{"compound": "CoBiBa₂O₅", "space_group": "#28", "method": "r2SCAN+U", "formation energy [eV/atom]": -2.07}
{"compound": "YB6", "space_group": "Pm-3m", "method": "r²SCAN", "magnetic moment [μB/atom]": 0.00}